Calculated properties

Compound & System & Method & Remark & Result \\
\hline
the gas-phase reaction InH2I → InH + HI & - & ωB97M-V//PBE0-D3(BJ) & not checked against measurements & enthalpy of reaction at 298 K 152.0 kJ mol⁻¹; reaction Gibbs energy, Δ_rG, at T = 298 K and p = 1 bar 117 kJ mol⁻¹; reaction Gibbs energy, Δ_rG, at T = 500 K and p = 1 bar 93 kJ mol⁻¹; reaction Gibbs energy, Δ_rG, at T = 700 K and p = 1 bar 69 kJ mol⁻¹ \\
the gas-phase reaction Ta(NtBu)(NMe2)3 + HF → Ta(NtBu)F(NMe2)2 + HNMe2 & - & CCSD(T)//PBE0-D3(BJ) & not checked against measurements & enthalpy of reaction at 298 K -83.9 kJ mol⁻¹ \\
the gas-phase reaction SiCl3(CH2CH2CH3) + Si(OH)(OSiH3)3 → SiCl2(OH)(CH2CH2CH3) + SiCl(OSiH3)3 & second reactant: a molecular model of a lone silanol; surface modeled: silica & r²SCAN-D4//ωB97X-D3(BJ) & not checked against measurements & ΔH_rxn at 298 K -3.7 kJ mol⁻¹ \\
gas-phase reaction Zr(CH3O)(MeCp)2(CH3) → Zr(CH3O)(MeCp)(CH3) + MeCp & - & r²SCAN-D4//PBE0-D3(BJ) & not checked against measurements & enthalpy of reaction at 298 K 362.2 kJ mol⁻¹ \\
gas-phase reaction SiMe2(OMe)2 → SiHMe2(OMe) + HCHO & - & r²SCAN-D4//PBE0-D3(BJ) & not checked against measurements & enthalpy of reaction at 298 K 210.1 kJ mol⁻¹ \\
gas-phase reaction CH3NCHC(CH2)OH → CH2NCHC(CH2)OH + H & - & RPBE//PBE0-D3(BJ) & not checked against measurements & enthalpy of reaction at 298 K 318.9 kJ mol⁻¹ \\
gas-phase reaction SiH3OCH(CH2N(CH3)2)(CH3) → Hdmap + SiH2 & Hdmap: 1-dimethylamino-2-propanol & RPBE//PBE0-D3(BJ) & not checked against measurements & enthalpy of reaction at 298 K 267.6 kJ mol⁻¹ \\
bimolecular gas-phase addition step H2O + OsO4 → OsO3(OH)2 & - & PBE0-D3(BJ)//ωB97X-D3(BJ) & not checked against measurements & ΔH_rxn at 298 K 72.0 kJ mol⁻¹ \\
gas-phase reaction NbI5 + H2O → NbI4(OH) + HI & - & r²SCAN-D4//PBE0-D3(BJ) & not checked against measurements & enthalpy of reaction at 298 K -3.7 kJ mol⁻¹ \\
the gas-phase ligand exchange TiI4 + Zn(C2H5)2 → Ti(C2H5)I3 + Zn(C2H5)I & - & r²SCAN-D4//ωB97X-D3(BJ) & not checked against measurements & ΔH_rxn at 298 K -29.4 kJ mol⁻¹ \\
gas-phase reaction Ir(allyl)(cod) + NH3 → Ir(NH2)(cod) + propene & cod: 1,5-cyclooctadiene & ωB97M(2)//PBE0-D3(BJ) & not checked against measurements; a species has a lower, rearranged form & enthalpy of reaction at 298 K 120.0 kJ mol⁻¹ \\
the gas-phase reaction InCl2(NEtMe) → InCl2(NHMe) + C2H4 & - & r²SCAN-D4//PBE0-D3(BJ) & not checked against measurements & enthalpy of reaction at 298 K 87.9 kJ mol⁻¹ \\
gas-phase reaction Ir(MeCp)(C2H4)2 + NH3 → Ir(NH2)(C2H4)2 + MeCpH & - & CCSD(T)//PBE0-D3(BJ) & not checked against measurements & enthalpy of reaction at 298 K 225.1 kJ mol⁻¹ \\
the gas-phase reaction HF + Si(CH3)(OSiH3)3 → CH4 + SiF(OSiH3)3 & second reactant: a molecular model of a methyl; surface modeled: a low-k organosilicate & r²SCAN-D4//ωB97X-D3(BJ) & not checked against measurements & ΔH_rxn at 298 K -150.4 kJ mol⁻¹ \\
gas-phase reaction TaO(NMe2)3 → Ta(O)H(NMe2)2 + MeN=CH2 & - & r²SCAN-D4//PBE0-D3(BJ) & not checked against measurements & enthalpy of reaction at 298 K 191.6 kJ mol⁻¹ \\
the gas-phase reaction AsH2(NHMe) → AsH + MeNH2 & - & ωB97M-V//PBE0-D3(BJ) & not checked against measurements & enthalpy of reaction at 298 K 121.9 kJ mol⁻¹; reaction Gibbs energy, Δ_rG, at T = 298 K and p = 1 bar 79 kJ mol⁻¹; reaction Gibbs energy, Δ_rG, at T = 500 K and p = 1 bar 50 kJ mol⁻¹; reaction Gibbs energy, Δ_rG, at T = 700 K and p = 1 bar 21 kJ mol⁻¹ \\
gas-phase reaction In(NEtMe)3 + HF → InF(NEtMe)2 + HNEtMe & - & CCSD(T)//PBE0-D3(BJ) & not checked against measurements & enthalpy of reaction at 298 K -61.8 kJ mol⁻¹ \\
gas-phase reaction SiH(CH3)3 + HI → SiI(CH3)3 + H2 & - & PBE0-D3(BJ)//ωB97X-D3(BJ) & - & ΔH_rxn at 298 K -89.6 kJ mol⁻¹ \\
gas-phase reaction Al(CH3CH(CH2)CH3)2(dmap) → Al(dmap) + CH3CH(CH3)CH2CH2CH(CH3)CH3 & dmap: 1-dimethylamino-2-propoxide & rev-vdW-DF2//PBE0-D3(BJ) & not checked against measurements & enthalpy of reaction at 298 K 122.6 kJ mol⁻¹ \\
gas-phase reaction Si(CH3)3(NHSi(CH3)3) + cyclo[CH2SiH2CH2SiH2] → Si(CH3)3(CH2SiH2CH2SiH2NHSi(CH3)3) & second reactant: a molecular model of a carbosilane ring of two Si; surface modeled: a low-k organosilicate & ωB97M-V//ωB97X-D3(BJ) & not checked against measurements & ΔH_rxn at 298 K -92.4 kJ mol⁻¹; Gibbs free energy of reaction at 100 °C and 1 bar -28.0 kJ mol⁻¹; Gibbs free energy of reaction at 200 °C and 1 bar -9.6 kJ mol⁻¹; Gibbs free energy of reaction at 300 °C and 1 bar 8.8 kJ mol⁻¹; Gibbs free energy of reaction at 400 °C and 1 bar 27.2 kJ mol⁻¹ \\
gas-phase reaction Si(iBu)(NMe2)3 → SiH(NMe2)3 + Me2C=CH2 & - & PBE0-D3(BJ) & not checked against measurements & enthalpy of reaction at 298 K 114.4 kJ mol⁻¹; ΔS(298 K, 1 bar) for the reaction 185 J/(mol K) \\
gas-phase reaction Mg(OiPr)2 + H2O → Mg(OH)(OiPr) + iPrOH & - & ωB97M-V//PBE0-D3(BJ) & not checked against measurements & enthalpy of reaction at 298 K 0.2 kJ mol⁻¹; reaction Gibbs energy, Δ_rG, at T = 298 K and p = 1 bar -10 kJ mol⁻¹; reaction Gibbs energy, Δ_rG, at T = 500 K and p = 1 bar -19 kJ mol⁻¹; reaction Gibbs energy, Δ_rG, at T = 700 K and p = 1 bar -29 kJ mol⁻¹ \\
gas-phase reaction Hf(CH3)2Cp2 + C6H5OH → Hf(OC6H5)(CH3)Cp2 + CH4 & second reactant: a molecular model of a phenolic hydroxyl; surface modeled: an oxidised carbon mask, or a resist & ωB97M-V//ωB97X-D3(BJ) & not checked against measurements & ΔH_rxn at 298 K -183.6 kJ mol⁻¹; Gibbs free energy of reaction at 100 °C and 1 bar -165.7 kJ mol⁻¹; Gibbs free energy of reaction at 200 °C and 1 bar -159.5 kJ mol⁻¹; Gibbs free energy of reaction at 300 °C and 1 bar -152.9 kJ mol⁻¹; Gibbs free energy of reaction at 400 °C and 1 bar -146.0 kJ mol⁻¹ \\
gas-phase reaction GaMe2(NEtMe) → GaHMe2 + MeN=CHMe & - & PBE0-D3(BJ) & not checked against measurements & enthalpy of reaction at 298 K 129.1 kJ mol⁻¹; ΔS(298 K, 1 bar) for the reaction 167 J/(mol K) \\
the gas-phase reaction Co(acac)(CO)2 + H2 → CoH(CO)2 + Hacac & acac: acetylacetonato & r²SCAN-D4//PBE0-D3(BJ) & not checked against measurements; a ground state's spin is unsure & enthalpy of reaction at 298 K 180.5 kJ mol⁻¹ \\
gas-phase reaction AlH3(N(CH3)3) → AlH3 + N(CH3)3 & - & ωB97M(2)//PBE0-D3(BJ) & the same calculation in ωB97M-V missed its lab check & enthalpy of reaction at 298 K 137.0 kJ mol⁻¹ \\
the gas-phase reaction AlCl2(NEt2) → AlHCl2 + EtN=CHMe & - & ωB97M(2)//PBE0-D3(BJ) & not checked against measurements & enthalpy of reaction at 298 K 162.3 kJ mol⁻¹ \\
gas-phase reaction Al(CH3)Cl2 → AlCl + CH3Cl & - & r²SCAN+rVV10//PBE0-D3(BJ) & not checked against measurements & enthalpy of reaction at 298 K 315.2 kJ mol⁻¹ \\
gas-phase reaction SiH3(NMe2) + H2O → SiH3(OH) + HNMe2 & - & CCSD(T)//PBE0-D3(BJ) & not checked against measurements & enthalpy of reaction at 298 K -34.5 kJ mol⁻¹ \\
gas-phase reaction cyclo[C(CH2CH3)CH2CH2CH2CH] → cyclo[C(CH2CH3)CH2CH2CHCH] + H & - & ωB97M(2)//PBE0-D3(BJ) & not checked against measurements & enthalpy of reaction at 298 K 355.1 kJ mol⁻¹ \\
gas-phase reaction OCHNCO → NHCO + CO & - & PBE0-D3(BJ) & not checked against measurements & enthalpy of reaction at 298 K 30.5 kJ mol⁻¹; reaction entropy change, ΔS_r, at 298 K and 1 bar 142 J/(mol K) \\
gas-phase reaction SiMe3(OMe) + NH3 → SiMe2(NH2)(OMe) + CH4 & - & r²SCAN-D4//PBE0-D3(BJ) & - & enthalpy of reaction at 298 K -67.8 kJ mol⁻¹ \\